compound, symmetry, functional, ΔHf [eV/atom], measured
GaBr3, #194, r2SCAN+D4, -0.6, GaBr3 (phase not stated): formation enthalpy -92.4 kcal/mol (298 K)